Relaxed structures from a DFT study of a Si vacancy near the interface of nitrided SiO2 on Si0.75Ge0.25(110) strained to Si

They can include metastable forms and reference structures, such as a clean host or a free molecule. Learned potentials proposed many of the starting structures, and made any amorphous part.

A periodic cell (Ge24H4N8O68Si130, charge -1, net moment 1 μB), relaxed in r2SCAN:
234
Lattice="10.8886 0 0 0 11.5491 0 -0.7137 -0.4219 31.6983" pbc="T T T"
Si 1.332 7.741 0.529
Si 2.511 5.611 0.689
Si 7.745 1.736 0.877
Si 7.946 5.473 0.945
Si 6.672 7.452 0.938
Si 2.801 9.506 0.893
Si 6.532 11.304 0.943
Si 7.946 9.415 1.043
Si 1.229 11.315 1.009
Si 2.332 1.852 1.094
Si 1.057 3.823 1.107
Si 6.491 3.66 1.153
Ge 10.781 7.566 2.634
Si 9.301 1.736 2.727
Si 3.759 5.682 2.753
Si 9.299 5.656 2.847
Ge 5.291 7.491 2.904
Si 3.939 9.454 2.913
Si 9.327 9.465 2.922
Si 5.211 11.383 2.896
Si 10.701 11.37 2.908
Si 3.763 1.698 2.959
Ge 5.08 3.699 3.008
Si 10.576 3.713 2.953
Si 7.936 1.759 4.691
Si 2.479 5.623 4.734
Si 1.117 3.714 4.811
Si 6.612 3.704 4.838
Si 7.97 5.638 4.808
Si 1.117 7.518 4.75
Ge 2.502 9.447 4.829
Si 6.58 11.407 4.809
Ge 2.435 1.732 4.914
Si 6.58 7.502 4.909
Ge 7.959 9.441 4.882
Si 1.057 11.348 4.889
Ge 9.269 1.748 6.702
Si 3.829 5.592 6.691
Si 9.3 5.657 6.747
Si 10.701 7.53 6.749
Ge 3.902 1.774 6.846
Si 5.273 3.729 6.755
Ge 10.69 3.723 6.787
Si 5.189 7.503 6.809
Si 3.889 9.457 6.796
Si 10.603 11.32 6.806
Si 5.267 11.365 6.777
Si 9.268 9.394 6.88
Si 7.932 1.768 8.695
Si 1.211 3.736 8.708
Si 6.551 3.671 8.711
Ge 7.91 5.628 8.703
Si 1.226 7.483 8.677
Si 2.52 9.436 8.714
Ge 1.139 11.388 8.72
Si 6.616 11.371 8.714
Si 2.499 1.788 8.775
Ge 2.751 5.568 8.848
Si 7.854 9.375 8.804
Si 6.372 7.456 8.865
Si 9.331 1.827 10.607
Si -0.132 3.716 10.62
Ge 5.048 3.888 10.557
Si -0.138 7.625 10.61
Si -0.24 -0.12 10.67
Si 3.868 1.813 10.675
Ge 9.376 5.67 10.656
Si 3.824 9.446 10.678
Si 9.318 9.49 10.658
Ge 5.231 11.391 10.672
Si 4.906 7.369 10.864
Ge 2.867 5.945 12.295
Si 1.356 3.891 12.447
Si 7.925 1.858 12.493
Si 6.522 3.745 12.487
Si 6.606 -0.064 12.642
Si 1.165 -0.031 12.57
Si 2.555 1.863 12.619
Ge 7.921 5.68 12.62
Si 6.502 7.601 12.603
Si 1.191 7.683 12.557
Ge 7.949 9.51 12.627
Si 2.514 9.614 12.609
Ge 9.341 1.918 14.424
Si -0.11 3.858 14.356
Ge -0.183 -0.088 14.524
Si 5.259 3.724 14.455
Ge 3.973 5.726 14.476
Si 9.368 5.713 14.528
Si -0.174 7.63 14.499
Si 3.921 9.608 14.523
Si 5.313 -0.065 14.63
Si 3.888 1.821 14.593
Si 5.3 7.699 14.592
Si 9.341 9.526 14.592
Si 1.137 3.781 16.312
Si 2.526 5.649 16.347
Si 6.563 3.744 16.375
Ge 1.296 7.666 16.39
Si 2.593 9.651 16.449
Si 1.109 -0.076 16.538
Si 2.447 1.862 16.488
Ge 7.994 1.868 16.479
Ge 7.95 5.686 16.48
Si 6.718 7.72 16.451
Si 6.642 -0.129 16.638
Si 8.123 9.572 16.62
Si 3.95 5.691 18.161
Si 5.247 7.618 18.217
Si -0.123 3.823 18.265
Si 5.237 3.764 18.281
Si 9.466 5.745 18.297
Si 3.767 1.828 18.426
Si 9.375 1.926 18.418
Si 0.016 7.554 18.357
Si 3.824 9.438 18.44
Si -0.227 -0.024 18.524
Si 5.122 -0.049 18.53
Si 9.509 9.432 18.592
O 0.992 4.014 19.491
O 6.347 4.046 19.512
H 8.501 2.008 19.623
O 3.225 5.887 19.634
O 5.946 7.521 19.705
O 2.78 8.96 19.651
O 0.748 0.255 19.825
O 9.086 5.972 19.917
N 0.68 7.136 19.971
O 8.645 9.073 19.965
O 5.665 0.455 20.067
N 3.185 1.449 20.097
Si 1.882 8.117 20.732
Si 1.689 1.081 20.836
Si 10.313 6.378 20.94
Si 4.643 1.325 21.031
Si 1.077 3.949 21.114
Si 6.016 4.075 21.105
Si 3.468 5.724 21.228
O 4.974 2.879 21.335
Si 5.936 7.174 21.275
O 0.92 2.377 21.474
N 5.21 5.583 21.535
Si 8.567 8.49 21.483
O 2.536 4.462 21.646
O 1.134 9.279 21.595
O 7.451 7.348 21.733
N -0.197 4.914 21.794
O 7.351 3.598 21.912
N 2.849 7.205 21.895
O 9.863 7.607 21.912
O 2.03 0.155 22.108
O 5.176 8.328 22.135
O 8.313 9.789 22.389
O 4.691 0.678 22.508
O 8.253 0.932 22.535
Si 1.734 10.259 22.724
Si 7.817 2.454 22.992
Si 3.82 8.155 23
O 3.099 9.575 23.273
Si 8.058 11.052 23.337
Si 10.026 4.528 23.352
O 9.195 3.123 23.557
O 8.996 5.682 23.834
Si 5.523 0.777 23.894
O 6.49 2.129 23.937
O 0.683 10.45 23.904
O 6.55 11.067 23.943
O 0.485 4.487 24.266
O 4.221 7.572 24.465
O 9.069 10.884 24.579
O 6.744 6.841 24.717
O 4.425 0.673 25.094
Si 8.165 6.169 25.141
Si -0.325 10.633 25.121
Si 5.328 6.974 25.493
Si 0.923 5.185 25.648
O 0.791 6.82 25.615
O 4.817 5.515 25.912
O 9.044 7.313 25.869
O 0.061 0.407 25.974
H 7.895 5.036 26.034
O 2.39 4.633 26.061
O -0.197 9.308 26.054
Si -0.369 7.726 26.359
Si 4.143 -0.08 26.505
O 4.969 10.101 26.504
O -0.244 4.748 26.688
Si 3.828 4.678 26.844
O 5.553 7.726 26.924
O 2.615 11.054 26.918
O 4.64 3.285 27.056
Si -0.432 0.79 27.465
O 8.975 0.137 27.608
Si 5.62 9.169 27.643
O 4.733 0.804 27.711
O -0.455 2.372 27.709
O 7.145 9.665 27.856
O -0.281 7.453 27.952
Si -0.19 3.921 28.061
Si 4.837 2.283 28.321
O 3.579 5.313 28.318
Si 1.902 10.721 28.356
O 0.621 0.136 28.516
O 1.488 9.178 28.607
Si 8.202 10.645 28.576
O 1.271 4.147 28.688
O 9.609 4.524 29.091
O 4.804 9.206 29.071
O 6.19 2.273 29.204
Si 0.69 7.868 29.175
O 9.337 9.713 29.244
O 3.618 2.672 29.29
Si 2.317 5.2 29.344
O 1.756 6.698 29.448
O 2.969 11.036 29.548
O 7.425 -0.025 29.684
O 8.592 2.366 29.986
Si 7.249 1.506 30.201
Si 3.996 9.985 30.267
Si 9.132 3.81 30.464
H 2.69 0.947 30.743
N -0.109 8.007 30.706
Si 3.413 3.071 30.846
Si 9.665 9.319 30.776
N 2.635 4.622 30.924
O 8.082 4.767 31.233
O 4.974 10.858 31.204
O 3.11 9.042 31.252
N 2.599 1.706 31.411
O -0.499 3.466 31.391
O 4.865 3.31 31.491
H 5.049 7.072 31.454
O 8.275 8.907 31.464
O -0.577 10.637 31.475

A periodic cell (Ge24H4N8O68Si130), relaxed in r2SCAN:
234
Lattice="10.8886 0 0 0 11.5491 0 -0.7137 -0.4219 31.6983" pbc="T T T"
Si 1.349 7.731 0.523
Si 2.52 5.598 0.685
Si 7.758 1.722 0.868
Si 7.961 5.459 0.946
Si 6.684 7.435 0.937
Si 2.817 9.494 0.888
Si 6.547 11.289 0.942
Si 7.957 9.397 1.044
Si 1.245 11.301 1.002
Si 2.351 1.836 1.09
Si 6.506 3.645 1.144
Si 1.072 3.806 1.104
Ge 10.8 7.547 2.635
Si 9.316 1.715 2.715
Si 9.319 5.64 2.846
Si 3.771 5.663 2.756
Si 10.59 3.693 2.95
Ge 5.302 7.473 2.901
Si 3.951 9.437 2.912
Si 9.344 9.444 2.923
Si 5.234 11.358 2.901
Si 10.716 11.351 2.901
Si 3.782 1.674 2.958
Ge 5.091 3.68 2.995
Si 7.955 1.732 4.678
Si 2.488 5.601 4.74
Si 1.129 3.691 4.807
Si 6.638 3.679 4.808
Si 7.989 5.618 4.803
Si 1.133 7.5 4.758
Ge 2.514 9.431 4.829
Si 6.605 11.375 4.815
Ge 2.447 1.707 4.907
Si 6.593 7.478 4.904
Ge 7.991 9.403 4.891
Si 1.062 11.329 4.886
Ge 9.267 1.729 6.699
Si 5.299 3.692 6.715
Si 3.875 5.562 6.684
Si 9.316 5.64 6.749
Ge 3.909 1.751 6.838
Ge 10.692 3.7 6.773
Si -0.133 7.483 6.782
Si 5.205 7.493 6.807
Si 3.897 9.442 6.795
Si 5.282 11.344 6.775
Si 10.601 11.297 6.801
Si 9.298 9.356 6.901
Si 7.937 1.76 8.697
Si 1.179 3.654 8.716
Si 6.564 3.675 8.667
Ge 7.922 5.628 8.698
Si 1.284 7.446 8.745
Si 2.539 9.419 8.722
Ge 1.119 11.346 8.717
Si 6.622 11.365 8.715
Si 2.49 1.728 8.758
Ge 2.761 5.428 8.826
Si 7.869 9.368 8.813
Si 6.391 7.456 8.851
Ge 4.984 3.891 10.443
Si 9.319 1.832 10.614
Si -0.141 3.718 10.64
Si -0.131 7.615 10.635
Ge 5.244 -0.132 10.674
Si 10.643 -0.118 10.676
Si 3.83 1.813 10.667
Ge 9.369 5.672 10.661
Si 3.807 9.503 10.695
Si 9.323 9.49 10.669
Ge 4.896 7.373 10.91
Si 6.448 3.824 12.446
Si 2.788 5.952 12.372
Si 7.872 1.91 12.464
Si 1.352 3.927 12.462
Si 1.144 -0.008 12.58
Si 6.595 -0.032 12.65
Si 2.541 1.885 12.626
Ge 7.912 5.708 12.622
Si 1.194 7.689 12.582
Si 2.5 9.639 12.623
Ge 7.959 9.55 12.64
Si 6.528 7.646 12.651
Ge 9.293 1.969 14.408
Si 5.226 3.758 14.441
Si -0.129 3.885 14.364
Ge -0.215 -0.04 14.521
Si 9.351 5.735 14.539
Ge 3.941 5.762 14.461
Si -0.19 7.654 14.514
Si 3.908 9.639 14.533
Si 5.302 -0.039 14.637
Si 3.873 1.843 14.597
Si 5.285 7.729 14.607
Si 9.334 9.561 14.606
Si 1.123 3.805 16.316
Si 2.505 5.677 16.346
Si 6.537 3.776 16.364
Ge 1.278 7.694 16.401
Si 2.565 9.685 16.449
Si 1.081 -0.037 16.536
Si 2.433 1.889 16.493
Ge 7.968 1.9 16.475
Ge 7.932 5.71 16.487
Si 6.702 7.743 16.465
Si 6.628 -0.103 16.643
Si 8.108 9.597 16.627
Si 3.938 5.714 18.161
Si 5.229 7.644 18.224
Si -0.138 3.844 18.27
Si 5.218 3.785 18.28
Si 9.454 5.766 18.302
Si 3.75 1.849 18.433
Si 9.352 1.955 18.415
Si 0.001 7.577 18.367
Si 3.8 9.464 18.439
Si -0.25 0.004 18.529
Si 5.105 -0.028 18.532
Si 9.493 9.455 18.602
O 0.979 4.03 19.489
O 6.336 4.064 19.5
H 8.467 2.042 19.61
O 3.207 5.906 19.627
O 2.76 8.977 19.645
O 5.922 7.555 19.71
O 0.732 0.281 19.819
O 9.074 5.989 19.918
N 0.667 7.153 19.971
O 8.63 9.093 19.969
O 5.651 0.472 20.064
N 3.171 1.462 20.097
Si 1.871 8.134 20.735
Si 1.674 1.097 20.84
Si 10.3 6.394 20.946
Si 4.63 1.341 21.034
Si 1.066 3.967 21.116
Si 6.008 4.091 21.099
Si 3.458 5.741 21.224
O 4.961 2.897 21.321
Si 5.924 7.193 21.279
O 0.907 2.395 21.473
N 5.2 5.599 21.524
Si 8.555 8.508 21.489
O 2.528 4.477 21.638
O 1.123 9.297 21.593
O 7.442 7.361 21.726
N -0.207 4.93 21.794
O 7.341 3.608 21.902
N 2.842 7.222 21.89
O 9.853 7.626 21.913
O 2.013 0.168 22.108
O 5.169 8.343 22.144
O 8.303 9.805 22.394
O 4.679 0.696 22.509
O 8.246 0.947 22.536
Si 1.722 10.271 22.728
Si 7.807 2.469 22.99
Si 3.811 8.168 23.006
O 3.089 9.589 23.273
Si 8.051 11.069 23.343
Si 10.019 4.542 23.355
O 9.182 3.14 23.555
O 8.994 5.699 23.835
Si 5.513 0.792 23.895
O 6.477 2.146 23.932
O 0.671 10.451 23.907
O 6.542 11.083 23.943
O 0.481 4.492 24.263
O 4.21 7.578 24.467
O 9.062 10.898 24.585
O 6.739 6.852 24.713
O 4.417 0.68 25.095
Si 8.156 6.175 25.143
Si -0.334 10.635 25.127
Si 5.322 6.977 25.489
Si 0.922 5.186 25.647
O 0.785 6.821 25.614
O 4.816 5.515 25.903
O 9.036 7.309 25.885
O 0.065 0.405 25.98
H 7.882 5.034 26.023
O 2.389 4.635 26.06
O -0.21 9.309 26.058
Si -0.374 7.725 26.362
Si 4.144 -0.082 26.503
O 4.977 10.104 26.499
O -0.24 4.743 26.69
Si 3.83 4.678 26.837
O 5.548 7.723 26.922
O 2.62 11.047 26.924
O 4.643 3.284 27.051
Si -0.425 0.787 27.472
O 8.982 0.133 27.616
Si 5.625 9.167 27.636
O 4.736 0.801 27.711
O -0.447 2.367 27.719
O 7.152 9.656 27.853
O -0.271 7.448 27.955
Si -0.18 3.917 28.062
Si 4.843 2.281 28.312
O 3.587 5.309 28.316
Si 1.908 10.717 28.361
O 0.627 0.13 28.524
O 1.499 9.173 28.617
Si 8.208 10.635 28.574
O 1.28 4.143 28.693
O 9.623 4.52 29.099
O 4.814 9.205 29.07
O 6.196 2.267 29.199
Si 0.702 7.86 29.174
O 9.34 9.701 29.249
O 3.626 2.669 29.287
Si 2.328 5.194 29.342
O 1.767 6.692 29.461
O 2.975 11.031 29.557
O 7.429 -0.037 29.686
O 8.599 2.358 29.986
Si 7.255 1.497 30.188
Si 4.006 9.979 30.264
Si 9.145 3.798 30.464
H 2.714 0.939 30.743
N -0.098 7.997 30.71
Si 3.429 3.065 30.842
Si 9.675 9.308 30.776
N 2.647 4.614 30.927
O 8.1 4.757 31.24
O 4.983 10.847 31.211
O 3.128 9.03 31.255
N 2.624 1.696 31.416
O -0.492 3.442 31.398
O 4.883 3.309 31.484
H 5.058 7.052 31.455
O 8.291 8.89 31.475
O -0.567 10.626 31.479

A periodic cell (Ge24H4N8O68Si130, charge +2), relaxed in HSE06:
234
Lattice="10.8886 0 0 0 11.5491 0 -0.7137 -0.4219 31.6983" pbc="T T T"
Si 1.368 7.781 0.504
Si 2.528 5.646 0.674
Si 7.758 1.77 0.869
Si 7.958 5.511 0.923
Si 6.691 7.491 0.912
Si 2.823 9.55 0.884
Si 6.556 11.335 0.929
Si 7.967 9.446 1.034
Si 1.246 11.351 0.997
Si 2.339 1.891 1.068
Si 1.073 3.868 1.101
Si 6.516 3.693 1.155
Ge 10.803 7.606 2.601
Si 9.313 1.784 2.713
Si 3.783 5.727 2.746
Si 9.322 5.7 2.826
Si 3.787 1.743 2.93
Ge 5.308 7.541 2.871
Si 3.962 9.508 2.903
Si 9.356 9.512 2.905
Si 5.237 11.431 2.884
Si 10.713 11.423 2.891
Ge 5.097 3.746 3.01
Si 10.592 3.758 2.95
Si 7.959 1.817 4.68
Si 2.48 5.681 4.721
Si 1.13 7.577 4.72
Si 1.145 3.759 4.799
Si 6.631 3.755 4.83
Si 7.99 5.683 4.779
Ge 2.509 9.507 4.8
Si 6.602 11.462 4.796
Ge 2.461 1.779 4.881
Si 6.61 7.553 4.858
Ge 7.984 9.495 4.852
Si 1.068 11.414 4.863
Ge 9.267 1.807 6.708
Si 5.286 3.756 6.746
Si 3.914 5.662 6.655
Si 9.322 5.704 6.715
Si 5.231 7.595 6.75
Si 10.696 7.587 6.691
Ge 3.907 1.814 6.823
Ge 10.711 3.782 6.765
Si 3.894 9.518 6.755
Si 9.305 9.482 6.84
Si 5.282 11.412 6.753
Si 10.634 11.395 6.786
Ge 2.458 5.671 8.566
Ge 1.132 -0.111 8.719
Si 7.916 1.807 8.707
Si 6.565 3.76 8.687
Ge 7.962 5.678 8.672
Si 6.517 7.569 8.713
Si 1.137 7.654 8.68
Si 2.544 9.511 8.677
Si 6.6 11.42 8.698
Si 2.53 1.811 8.765
Si 1.164 3.69 8.773
Si 7.928 9.481 8.757
Si 9.292 1.801 10.615
Si -0.188 7.641 10.624
Si -0.236 -0.12 10.674
Ge 5.244 -0.141 10.678
Si 3.808 1.829 10.715
Si -0.202 3.688 10.657
Ge 5.21 3.774 10.657
Ge 9.36 5.672 10.661
Si 5.174 7.532 10.655
Si 3.8 9.446 10.65
Si 9.298 9.518 10.662
Si 7.921 1.797 12.515
Si 1.175 3.687 12.545
Ge 2.519 5.684 12.546
Si 1.149 -0.115 12.576
Si 6.575 3.729 12.603
Ge 7.949 5.67 12.646
Si 6.513 7.565 12.587
Si 1.146 7.659 12.551
Si 2.528 9.54 12.607
Ge 7.938 9.5 12.629
Si 6.569 -0.092 12.672
Si 2.529 1.774 12.674
Ge -0.193 -0.146 14.536
Ge 9.277 1.83 14.484
Si 5.242 3.653 14.507
Si -0.217 3.77 14.459
Ge 3.984 5.664 14.488
Si -0.19 7.584 14.529
Si 5.268 7.67 14.548
Si 3.898 9.572 14.529
Si 3.862 1.762 14.634
Si 9.347 5.679 14.576
Si 9.314 9.482 14.607
Si 5.294 -0.112 14.66
Si 1.115 3.728 16.346
Si 6.549 3.698 16.415
Si 2.488 5.604 16.352
Ge 1.284 7.634 16.407
Si 6.678 7.676 16.425
Si 2.424 1.815 16.518
Ge 7.942 1.796 16.527
Ge 7.916 5.652 16.509
Si 2.578 9.616 16.455
Si 1.089 -0.12 16.554
Si 8.095 9.519 16.63
Si 6.6 -0.196 16.671
Si 3.936 5.649 18.169
Si 5.218 7.582 18.208
Si 5.215 3.72 18.308
Si -0.152 3.788 18.296
Si 9.453 5.718 18.316
Si 9.352 1.886 18.44
Si 0.001 7.523 18.384
Si -0.248 -0.056 18.541
Si 3.747 1.79 18.453
Si 3.797 9.398 18.456
Si 5.08 -0.097 18.558
Si 9.491 9.398 18.607
O 0.953 3.99 19.504
O 6.337 4.017 19.502
H 8.476 1.961 19.639
O 3.201 5.855 19.619
O 2.733 8.917 19.623
O 5.957 7.471 19.66
O 0.737 0.244 19.811
O 9.076 5.942 19.919
N 0.659 7.11 19.976
O 8.629 9.054 19.962
O 5.634 0.415 20.066
N 3.169 1.412 20.097
Si 1.862 8.09 20.746
Si 1.671 1.058 20.846
Si 4.627 1.298 21.044
Si 10.291 6.356 20.959
Si 1.056 3.932 21.134
Si 6.007 4.049 21.104
Si 3.454 5.701 21.222
Si 5.924 7.15 21.244
O 4.953 2.859 21.29
O 0.908 2.357 21.468
N 5.196 5.562 21.501
Si 8.545 8.484 21.492
O 2.522 4.442 21.633
O 1.125 9.259 21.593
O 7.432 7.337 21.708
N -0.212 4.899 21.806
O 7.335 3.569 21.901
N 2.842 7.182 21.883
O 9.841 7.598 21.904
O 2.018 0.126 22.098
O 5.15 8.314 22.061
O 8.293 9.79 22.374
O 4.692 0.675 22.519
O 8.252 0.927 22.535
Si 1.728 10.235 22.729
Si 7.815 2.443 22.999
Si 3.827 8.142 22.979
O 3.101 9.555 23.243
Si 8.058 11.049 23.339
Si 10.02 4.522 23.379
O 9.184 3.122 23.557
Si 5.529 0.778 23.906
O 6.49 2.128 23.938
O 9 5.676 23.857
O 0.692 10.432 23.91
O 6.554 11.069 23.945
O 0.49 4.481 24.268
O 4.259 7.583 24.433
O 9.08 10.868 24.563
O 6.765 6.85 24.739
O 4.433 0.689 25.101
Si -0.322 10.622 25.123
Si 8.174 6.163 25.17
Si 5.344 6.998 25.492
Si 0.936 5.181 25.647
O 0.804 6.813 25.617
O 4.809 5.552 25.91
O 9.062 7.295 25.899
O 0.06 0.398 25.973
O 2.399 4.63 26.064
H 7.895 5.026 26.055
O -0.193 9.299 26.051
Si -0.352 7.72 26.361
Si 4.157 -0.049 26.517
O 4.993 10.143 26.53
O -0.226 4.742 26.688
Si 3.834 4.707 26.842
O 5.553 7.759 26.918
O 2.635 11.076 26.931
O 4.671 3.333 27.069
Si -0.417 0.796 27.462
O 8.986 0.154 27.618
Si 5.634 9.191 27.649
O 4.735 0.851 27.716
O -0.431 2.374 27.724
O 7.155 9.68 27.884
O -0.242 7.464 27.958
Si -0.177 3.925 28.06
Si 4.858 2.325 28.318
O 3.57 5.346 28.313
Si 1.92 10.742 28.358
O 0.632 0.141 28.516
O 1.521 9.198 28.626
Si 8.216 10.665 28.58
O 1.268 4.174 28.719
O 9.614 4.536 29.081
O 4.822 9.226 29.085
O 6.207 2.299 29.216
Si 0.719 7.891 29.172
O 3.648 2.721 29.297
Si 2.324 5.226 29.343
O 9.348 9.733 29.257
O 1.771 6.722 29.501
O 2.979 11.062 29.562
O 7.457 0 29.702
O 8.61 2.397 30.026
Si 7.27 1.531 30.186
Si 4.016 10.017 30.26
Si 9.137 3.853 30.456
H 2.695 0.983 30.725
N -0.081 8.041 30.715
Si 3.429 3.105 30.844
Si 9.686 9.344 30.775
N 2.654 4.653 30.936
O 8.084 4.816 31.221
O 4.993 10.884 31.211
O 3.143 9.085 31.276
N 2.611 1.737 31.402
O -0.514 3.541 31.423
H 5.071 7.116 31.431
O 4.865 3.336 31.526
O 8.312 8.918 31.487
O -0.569 10.66 31.494

A periodic cell (Ge24H4N8O68Si130, charge +1, net moment 1 μB), relaxed in HSE06:
234
Lattice="10.8886 0 0 0 11.5491 0 -0.7137 -0.4219 31.6983" pbc="T T T"
Si 1.364 7.781 0.53
Si 2.522 5.646 0.706
Si 7.755 1.77 0.885
Si 7.965 5.51 0.942
Si 6.695 7.489 0.932
Si 2.824 9.549 0.902
Si 6.554 11.332 0.947
Si 1.248 11.352 1.019
Si 2.349 1.89 1.092
Si 1.073 3.861 1.121
Si 7.97 9.446 1.055
Si 6.516 3.697 1.172
Ge 10.806 7.604 2.631
Si 9.312 1.787 2.734
Si 3.775 5.726 2.795
Si 9.322 5.699 2.847
Ge 5.308 7.536 2.89
Si 3.962 9.505 2.92
Si 9.356 9.509 2.928
Si 5.238 11.428 2.902
Si 10.712 11.424 2.91
Si 3.796 1.746 2.95
Ge 5.102 3.75 3.028
Si 10.597 3.761 2.973
Si 7.954 1.819 4.702
Si 1.148 3.765 4.826
Si 2.496 5.682 4.802
Si 7.991 5.684 4.802
Si 1.134 7.57 4.75
Ge 2.508 9.505 4.819
Si 6.604 11.458 4.814
Ge 2.468 1.787 4.898
Si 6.627 3.76 4.856
Si 6.601 7.546 4.882
Ge 7.984 9.488 4.878
Si 1.078 11.422 4.875
Ge 9.264 1.816 6.728
Si 9.323 5.704 6.738
Si 10.713 7.578 6.729
Ge 3.907 1.818 6.845
Si 5.277 3.769 6.773
Ge 10.714 3.782 6.791
Si 3.891 5.664 6.787
Si 5.23 7.59 6.785
Si 3.894 9.514 6.774
Si 9.334 9.488 6.847
Si 5.275 11.412 6.766
Si 10.641 11.407 6.79
Si 7.895 1.823 8.715
Si 6.538 3.779 8.72
Ge 7.949 5.692 8.688
Si 1.164 7.611 8.711
Si 6.556 7.623 8.719
Si 2.544 9.492 8.697
Si 7.96 9.511 8.747
Ge 1.135 11.422 8.723
Si 6.601 11.431 8.704
Si 2.515 1.802 8.777
Si 1.156 3.688 8.788
Ge 2.541 5.628 8.853
Si 9.272 1.789 10.615
Si -0.188 7.643 10.628
Si 5.226 7.599 10.637
Si 3.833 9.471 10.648
Si -0.234 -0.119 10.675
Ge 5.24 -0.128 10.68
Si 3.802 1.819 10.718
Si -0.223 3.662 10.659
Ge 5.117 3.797 10.664
Ge 9.364 5.666 10.662
Si 9.305 9.527 10.666
Ge 2.592 5.6 12.24
Si 7.902 1.81 12.509
Si 1.164 3.677 12.535
Si 1.185 7.591 12.518
Si 1.153 -0.142 12.573
Si 6.551 3.744 12.577
Ge 7.933 5.684 12.632
Si 6.539 7.611 12.565
Si 2.527 9.506 12.586
Ge 7.961 9.522 12.639
Si 6.57 -0.084 12.669
Si 2.51 1.756 12.667
Si -0.216 3.768 14.44
Ge 3.936 5.656 14.35
Ge -0.191 -0.143 14.531
Ge 9.274 1.833 14.466
Si 5.225 3.665 14.481
Si -0.169 7.567 14.49
Si 5.254 7.65 14.501
Si 3.894 9.559 14.509
Si 5.284 -0.118 14.648
Si 3.86 1.761 14.616
Si 9.345 5.675 14.555
Si 9.34 9.476 14.594
Si 1.12 3.734 16.326
Si 2.51 5.6 16.28
Si 6.538 3.7 16.388
Ge 1.283 7.617 16.385
Si 6.662 7.665 16.389
Si 2.572 9.605 16.433
Si 1.096 -0.119 16.541
Si 2.424 1.817 16.503
Ge 7.932 1.794 16.504
Ge 7.913 5.651 16.488
Si 8.089 9.504 16.602
Si 6.599 -0.204 16.653
Si 3.935 5.645 18.127
Si 5.214 7.577 18.179
Si 5.211 3.715 18.285
Si -0.155 3.79 18.268
Si 9.444 5.716 18.298
Si 3.746 1.784 18.436
Si 9.349 1.886 18.412
Si -0.003 7.516 18.359
Si 3.791 9.393 18.432
Si -0.25 -0.057 18.517
Si 5.079 -0.104 18.541
Si 9.486 9.392 18.579
O 0.938 3.989 19.493
O 6.334 4.006 19.485
H 8.488 1.96 19.623
O 3.194 5.853 19.582
O 5.954 7.472 19.636
O 2.73 8.922 19.611
O 0.72 0.245 19.804
O 9.076 5.932 19.908
O 8.63 9.054 19.945
N 0.653 7.11 19.961
O 5.626 0.403 20.06
N 3.163 1.407 20.087
Si 1.857 8.09 20.724
Si 1.663 1.056 20.831
Si 10.289 6.354 20.942
Si 4.62 1.291 21.03
Si 1.051 3.931 21.118
Si 6.001 4.044 21.082
Si 3.449 5.701 21.183
Si 5.922 7.145 21.216
O 4.953 2.851 21.284
O 0.907 2.357 21.462
N 5.191 5.559 21.473
Si 8.542 8.481 21.47
O 2.519 4.444 21.608
O 1.119 9.253 21.584
O 7.428 7.334 21.688
N -0.21 4.903 21.803
O 7.328 3.571 21.89
N 2.842 7.179 21.857
O 9.835 7.594 21.891
O 5.152 8.307 22.045
O 2.002 0.125 22.09
O 8.288 9.786 22.358
O 4.683 0.673 22.511
O 8.25 0.929 22.522
Si 1.726 10.229 22.715
Si 7.81 2.446 22.983
Si 3.826 8.136 22.954
O 3.103 9.552 23.221
Si 8.057 11.047 23.32
Si 10.017 4.526 23.37
O 9.178 3.126 23.546
Si 5.526 0.776 23.894
O 6.487 2.126 23.926
O 8.996 5.68 23.854
O 0.704 10.416 23.914
O 6.554 11.069 23.932
O 0.477 4.483 24.276
O 4.256 7.583 24.416
O 9.085 10.867 24.541
O 6.757 6.844 24.739
O 4.435 0.685 25.097
Si -0.323 10.615 25.114
Si 8.166 6.156 25.167
Si 5.333 7.003 25.485
O 0.791 6.809 25.633
Si 0.925 5.177 25.658
O 4.79 5.563 25.916
O 9.049 7.282 25.91
O 0.056 0.39 25.968
H 7.887 5.012 26.043
O -0.211 9.294 26.048
O 2.39 4.629 26.074
Si -0.366 7.717 26.373
Si 4.159 -0.046 26.518
O 5.022 10.164 26.541
O -0.229 4.733 26.704
Si 3.824 4.716 26.855
O 5.542 7.77 26.909
O 2.642 11.054 26.929
O 4.671 3.349 27.084
Si -0.417 0.785 27.461
O 8.988 0.141 27.619
O 4.711 0.868 27.716
O -0.43 2.362 27.728
Si 5.638 9.193 27.658
O 7.165 9.661 27.903
O -0.26 7.473 27.971
Si -0.174 3.912 28.075
Si 4.85 2.335 28.331
O 3.558 5.354 28.326
Si 1.926 10.729 28.36
O 0.639 0.132 28.508
O 1.52 9.187 28.631
Si 8.219 10.66 28.593
O 1.272 4.157 28.731
O 9.622 4.525 29.099
O 4.82 9.224 29.088
O 6.199 2.294 29.224
Si 0.707 7.889 29.188
O 3.645 2.734 29.313
O 9.355 9.739 29.274
Si 2.316 5.219 29.363
O 1.748 6.71 29.505
O 2.982 11.055 29.563
O 7.451 0.002 29.702
O 8.601 2.395 30.031
Si 7.262 1.529 30.202
Si 4.015 10.012 30.272
Si 9.14 3.843 30.476
H 2.696 0.987 30.739
N -0.084 8.042 30.732
Si 9.688 9.349 30.796
Si 3.429 3.11 30.865
N 2.648 4.656 30.957
O 8.094 4.813 31.238
O 4.997 10.875 31.22
O 3.137 9.083 31.282
N 2.614 1.739 31.417
O -0.511 3.515 31.436
H 5.082 7.115 31.445
O 4.868 3.344 31.537
O 8.309 8.93 31.499
O -0.561 10.666 31.506
